According to r²SCAN+rVV10, one Xe atom in a-GeSe2 (TS geometry at one supercell's bottleneck, centred 2.17 Å from the nearest atom of the empty host, with a closest Xe–Se contact of 3.50 Å) (remark: a learned potential made the glass; the top is approximate, as no saddle converged) has a net Bader charge of the xenon atom of 0.00 e, a largest single-atom displacement of the glass network of 1.81 Å and a host strain energy of 0.93 eV.